First-principles data

Formula  Space group  Functional  Remark  Result
SnHfGeSiO8  #47  PBE  doubtful: the cells may differ in a second way, such as a distortion that only some of them made, so their differences needn't come from the stated change  mean distance from Ge to its 6 nearest neighbours 1.975 Å; mean distance from Hf to its 6 nearest neighbours 2.034 Å
HfMn3Fe3SiGe5  #3  PBEsol  -  mean distance from Ge to its 6 nearest neighbours 2.478 Å; mean distance from Si to its 6 nearest neighbours 2.567 Å
Si3GeO8  P2  r2SCAN  -  mean distance from Ge to its 6 nearest neighbours 1.876 Å; mean distance from Si to its 6 nearest neighbours 1.791 Å